- Zr3Co2Al5 in P4/mbm: r²SCAN shear modulus 90.4 GPa, Young's modulus 222 GPa, transverse contraction ratio 0.23, ρ_calc 5.41 g cm⁻³, bulk modulus B 136 GPa, A^U 0.16
- Cs2Al2As2O7 in Imm2: r²SCAN shear modulus 19.9 GPa, Young's modulus 52.9 GPa, transverse contraction ratio 0.33, ρ_calc 3.94 g cm⁻³, bulk modulus B 49.3 GPa, A^U 1.7
- BaHfSi2O7 in C2: r²SCAN shear modulus 63.0 GPa, Young's modulus 164 GPa, transverse contraction ratio 0.30, ρ_calc 5.47 g cm⁻³, bulk modulus B 131 GPa, A^U 1.9
- Ti4PN2 in Cmcm: r²SCAN shear modulus 111 GPa, Young's modulus 284 GPa, transverse contraction ratio 0.28, ρ_calc 5.03 g cm⁻³, bulk modulus B 214 GPa, A^U 0.42